DFT results

* OH-terminated α-cristobalite SiO2(101) bearing 4.9 single Si–OH groups per square nanometer, C atom (in C6H14NSi; bonded to 2 H and 2 C; one of 2 alike) of the adsorbed product of the step O-H* + SiMe3(NC4H8) → O-SiMe2(NC4H8)* + CH4, surface coverage 0.61 nm⁻²: HSE06 ΔSCF on r2SCAN+rVV10 geometries (remark: its lab check passed, but had no case like this; the product may have lower forms) C 1s core-electron binding energy (CEBE) from the adsorbate-free substrate's vacuum level on a scale anchored to one measured line 290.45 eV